DFT results

crystal & space group & method & result \\
\hline
Ba6Bi3P (barium bismuth phosphide) & P2_1/c & r2SCAN shifted to the HSE06 gap+SOC & refractive index at 589 nm for light polarized along b 3.22; RI at 589 nm (vibration direction 6° from a) 3.20; refractive index (589 nm, nearly ⊥ ab plane) 3.40 \\
La2ZnPdO6 & R-3 & r²SCAN & hole effective mass in the ab plane 3.1 m0; hole mass parallel to the c-axis 2.6 m0 \\
C14H26MnO20S2 & P-1 & r2SCAN+U+rVV10 shifted to the HSE06 gap & refractive index for 589 nm light polarised at an angle of 23° to the b-axis 1.52; RI at 589 nm (vibration direction 11° from a) 1.74; refractive index at 14° from [001] at a wavelength of 589 nm 1.80 \\
Pt4Cu3Si (platinum copper silicide) & I4/mmm & r²SCAN & CIELAB lightness L* 80; a* value 4; b* coordinate in CIELAB colour space 2; chroma C* 4 \\
BiCuO2 (bismuth copper oxide) & Immm & r²SCAN & calculated direct gap E_g^dir 0.91 eV; calculated electronic band gap E_g with SOC included 0.78 eV \\
WMnP (tungsten manganese phosphide) & P2_1/m & r²SCAN & average volume per atom 13 Å3/atom \\
Rb2MnBr2Cl2 & Immm & r2SCAN+U+rVV10 & Mn–Cl nearest-neighbor distance 2.46 Å; Mn–Br nearest-neighbor distance 2.77 Å; Rb–Cl nearest-neighbor distance 3.17 Å \\
CaHf4(PO4)6 & R-3 & r²SCAN & E_above_hull 0.0 meV atom⁻¹; E_coh 6.37 eV/atom; volumetric mass density 4.35 g/cm^3; ΔE_f with SOC -3.048 eV/atom \\
LaCuF6 & R-3 & r²SCAN & average volume per atom 14 Å3/atom \\
Pd-Ag-Zn compound Pd6AgZn5 & Immm & r²SCAN & electric field gradient (EFG) V_zz at silver nuclei -2.65 ×10²¹ V/m²; electric field gradient asymmetry η at the silver nucleus 0.12 \\
Fe-Cu-Ga compound Fe2CuGa & P4/mmm & r²SCAN & bare Drude plasma energy 6.06 eV; minimum Drude plasma frequency over polarization directions 5.86 eV; lowest plasmon excitation energy 17.05 eV; plasmonic quality factor −ε_1/ε_2 at 633 nm 0.25; solar absorptance of an opaque sample 37 %; daylight transmission at 10 nm thickness 26 % \\
MoBaAsO6 & P312 & r2SCAN+U & effective mass of electrons in the (001) plane 5.2 m0; electron effective mass m_e* along the c direction 35 m0 \\
OsSbSe & P2_1/c & r²SCAN & mean net atomic charge of Os from Bader analysis -0.13 e; mean net atomic charge of Sb from Bader analysis 0.51 e; mean net atomic charge of Se from Bader analysis -0.38 e \\
Cu-In compound Cu4In & Imma & r²SCAN & bare Drude plasma energy 7.53 eV; minimum Drude plasma frequency over polarization directions 6.66 eV; lowest plasmon excitation energy 12.71 eV; plasmonic quality factor −ε_1/ε_2 at 633 nm 1.5; solar absorptance of an opaque sample 23 %; daylight transmission at 10 nm thickness 39 % \\
Sc-Rh-Cu-Al compound ScRhCuAl & F-43m & r²SCAN & average volume per atom 15 Å3/atom \\
LiLaTe & P-6m2 & r2SCAN+rVV10 & average volume per atom 25 Å3/atom \\